DFT results

At the DFT (LDA) level, TiVC (Cmmm) shows a near-Fermi-level density of states (DOS, window half-width ≈ 0.2 eV) of 0.589 states/eV per atom.

According to DFT-r2SCAN, SrAg2PbCl6 (R-3) has a computed direct band gap of 3.909 eV.

According to DFT-PBEsol, MnCoNiTl (F-43m) has an elastic Debye temperature θD of 306.1 K.

At the DFT-r2SCAN level, Ta2O5 (tantalum(V) oxide) (Cmmm) (at p = 3 GPa) (remark: without LO-TO splitting) shows a maximum zone-center phonon frequency (no LO-TO splitting) of 880 cm⁻¹.

According to rVV10, ZrSn2Se4Te2 (P3m1) ((0001) in-plane biaxial strain of +0.75%) has a frequency of the lowest Γ-point optical mode (negative values denote imaginary frequencies) of 15.30 cm⁻¹.

At the PBEsol+DMFT level, BaPdSn (P63/mmc) (on the lattice of BaCuSn) shows a largest screened d-shell local moment in the paramagnetic phase of 0.013 Bohr magnetons, a maximum instantaneous local moment of a d shell of 0.585 Bohr magnetons and a m*/m_band of 1.004.

According to HSE12, Sr2LuWO6 (C2/m) has a computed energy band gap of 0.0 eV.

According to DFT-r2SCAN, Mn (R-3m) (+2% biaxial strain in the (0001) plane, other dimensions held) has a frequency of the lowest Γ-point optical mode (negative values denote imaginary frequencies) of 95.87 cm⁻¹.